Calculated properties

r2SCAN with semicore states gives a Zn atom (bonded to 3 O at 1.86 to 1.93 Å) in a-GaZnO (Ga:Zn = 1:1) (defect-free, quenched sample 5) (remark: such values missed their lab check; a learned potential made the glass) a ⁶⁷Zn C_Q of 54.3 MHz. r2SCAN predicts that a Zn atom (bonded to 4 O; 3.97 Å from the defect) at an O vacancy holding one H (charge +1; as H on metal; the missing O was bonded to 4 Zn; nearest metals Zn at 1.9 Å, Zn at 1.9 Å, Zn at 2.4 Å, Zn at 3.1 Å and Zn at 3.2 Å) in a-InZnO (In:Zn = 1:2) (remark: such values missed their lab check; a learned potential made the glass) has a ⁶⁷Zn C_Q of 24.9 MHz and a quadrupolar asymmetry parameter ηQ of 0.49. LAK on r2SCAN geometries predicts that a Zn atom (bonded to 5 O at 2.04 to 2.16 Å) in In-Ga-Zn oxide (amorphous, 2:1:3 metal atomic ratio) (defect-free, quenched sample 6) (remark: such values missed their lab check; a learned potential made the glass) has a ⁶⁷Zn C_Q of 17.8 MHz. LAK on r2SCAN geometries gives a Zn atom (bonded to 5 O at 2.04 to 2.35 Å) in a-InZnO (In:Zn = 1:5) (defect-free, quenched sample 6) (remark: such values missed their lab check; a learned potential made the glass) a ⁶⁷Zn C_Q of 5.7 MHz.